1. Cd(0001) on C(111) (diamond structure): r²SCAN+rVV10 interlayer distance at the interface 3.00 Å
2. SrFe(CO3)2 (P-1): r²SCAN+U shifted to the HSE06 gap refractive index n for 589 nm light polarised almost normal to the a–b plane 1.59, principal refractive index at 589 nm (4° from a) 1.78, refractive index for 589 nm light polarised at an angle of 25° to the b-axis 1.80